When Ti3Rh (Pm-3n) is calculated with r2SCAN meta-GGA, the unscreened plasma energy of free electrons is 3.24 eV, the lowest plasmon is 10.28 eV, the plasmonic quality −ε1/ε2 at 633 nm is 0.48, the sunlight absorbed by an opaque piece is 36 %, the daylight through a 10 nm film is 21 % and the mean interband ε2 from 800 to 2500 nm is 57.
When Ba2Mg3AgSn4 (P-4m2) is calculated with r2SCAN meta-GGA, the unscreened plasma energy of free electrons is 3.36 eV, the least unscreened plasma energy over polarisations is 1.98 eV, the lowest plasmon is 11.05 eV, the sunlight absorbed by an opaque piece is 45 %, the daylight through a 10 nm film is 27 % and the width of hyperbolic range is 0.40 eV.
We ran r2SCAN meta-GGA on BaMnRuAs2 (I-4m2) and found that its unscreened plasma energy of free electrons is 3.43 eV, its least unscreened plasma energy over polarisations is 2.54 eV, its lowest plasmon is 12.83 eV, its sunlight absorbed by an opaque piece is 56 %, its daylight through a 10 nm film is 38 % and its width of hyperbolic range is 0.00 eV.
When TiTaMoGa (P4mm) is calculated with r2SCAN meta-GGA, the unscreened plasma energy of free electrons is 3.11 eV, the least unscreened plasma energy over polarisations is 3.03 eV, the lowest plasmon is 20.43 eV, the sunlight absorbed by an opaque piece is 43 %, the daylight through a 10 nm film is 15 % and the width of hyperbolic range is 0.00 eV.
When AuBi2As (R-3m) is calculated with r2SCAN+rVV10, the unscreened plasma energy of free electrons is 9.01 eV, the least unscreened plasma energy over polarisations is 8.91 eV, the lowest plasmon is 15.38 eV, the plasmonic quality −ε1/ε2 at 633 nm is 2.1, the sunlight absorbed by an opaque piece is 12 % and the daylight through a 10 nm film is 15 %.
When Nb6WMo5 (Immm) is calculated with r2SCAN meta-GGA, the unscreened plasma energy of free electrons is 7.94 eV, the least unscreened plasma energy over polarisations is 7.66 eV, the lowest plasmon is 10.71 eV, the plasmonic quality −ε1/ε2 at 633 nm is 0.18, the sunlight absorbed by an opaque piece is 32 % and the daylight through a 10 nm film is 21 %.
When Sr4Ag3Zn (Pmm2) is calculated with r2SCAN meta-GGA, the unscreened plasma energy of free electrons is 3.65 eV, the least unscreened plasma energy over polarisations is 3.00 eV, the lowest plasmon is 4.30 eV, the width of clear window above plasmon is 0.00 eV, the plasmonic quality −ε1/ε2 at 633 nm is 0.85 and the sunlight absorbed by an opaque piece is 31 %.
We ran r2SCAN meta-GGA on Mg2Pt2Al (C2/c) and found that its unscreened plasma energy of free electrons is 3.92 eV, its least unscreened plasma energy over polarisations is 3.15 eV, its lowest plasmon is 14.11 eV, its plasmonic quality −ε1/ε2 at 633 nm is 0.30, its sunlight absorbed by an opaque piece is 37 % and its daylight through a 10 nm film is 32 %.
When Ga12Al6Ge (R-3) is calculated with r2SCAN meta-GGA, the unscreened plasma energy of free electrons is 6.43 eV, the lowest plasmon is 14.20 eV, the plasmonic quality −ε1/ε2 at 633 nm is 1.4, the sunlight absorbed by an opaque piece is 16 %, the daylight through a 10 nm film is 13 % and the width of hyperbolic range is 0.00 eV.
When La4Si2Sb (I-42d) is calculated with r2SCAN meta-GGA, the unscreened plasma energy of free electrons is 1.74 eV, the least unscreened plasma energy over polarisations is 1.38 eV, the lowest plasmon is 12.97 eV, the sunlight absorbed by an opaque piece is 55 %, the daylight through a 10 nm film is 33 % and the width of hyperbolic range is 0.00 eV.
We ran r2SCAN meta-GGA on CaPd3Au2 (P6/mmm) and found that its unscreened plasma energy of free electrons is 4.57 eV, its least unscreened plasma energy over polarisations is 3.89 eV, its lowest plasmon is 7.30 eV, its plasmonic quality −ε1/ε2 at 633 nm is 0.44, its sunlight absorbed by an opaque piece is 39 % and its daylight through a 10 nm film is 28 %.
When TaRuAs (P-6m2) is calculated with r2SCAN meta-GGA, the unscreened plasma energy of free electrons is 3.68 eV, the least unscreened plasma energy over polarisations is 3.59 eV, the lowest plasmon is 23.02 eV, the sunlight absorbed by an opaque piece is 44 %, the daylight through a 10 nm film is 15 % and the width of hyperbolic range is 0.00 eV.